DFT results

[r²SCAN] orthorhombic Ti₆AuC₄ (Cmcm): average interband ε₂ between 800 and 2500 nm = 34
[r²SCAN] trigonal Sr₃GaTi₂O₉ (P3̄m1): average interband ε₂ between 800 and 2500 nm = 0.70
[r²SCAN] monoclinic MgInSi (P2₁/m): average interband ε₂ between 800 and 2500 nm = 32
[r²SCAN] orthorhombic NbNi₃Pd₂ (Cmmm): average interband ε₂ between 800 and 2500 nm = 51
[r²SCAN] Au13Zn3 (P4mm): average interband ε₂ between 800 and 2500 nm = 49
[r²SCAN] hexagonal Nb₄InC₂As (P6̄m2): average interband ε₂ between 800 and 2500 nm = 29
[r²SCAN] trigonal SnNb₆S₈ (P3̄): average interband ε₂ between 800 and 2500 nm = 14
[r²SCAN] LaCuAs2 (I4/mmm): average interband ε₂ between 800 and 2500 nm = 16
[r²SCAN] Ta2Mo (I4/mmm): average interband ε₂ between 800 and 2500 nm = 30
[r2SCAN+rVV10] monoclinic La₆Ge₂PS₃ (C2/m): average interband ε₂ between 800 and 2500 nm = 8.0
[r2SCAN+rVV10] rhombohedral copper antimony diselenide (R3m): average interband ε₂ between 800 and 2500 nm = 7.9
[r²SCAN] Sc3CuZn2 (Cmmm): average interband ε₂ between 800 and 2500 nm = 12
[r²SCAN] orthorhombic CuAu₅Al (Cmcm): average interband ε₂ between 800 and 2500 nm = 49
[r²SCAN] Sn2GeAsP2 (Fmm2): average interband ε₂ between 800 and 2500 nm = 12
[r²SCAN] orthorhombic MgAu₃Zn₂ (Cmmm): average interband ε₂ between 800 and 2500 nm = 32
[r²SCAN] monoclinic NiCu₂Au₂ (C2/m): average interband ε₂ between 800 and 2500 nm = 24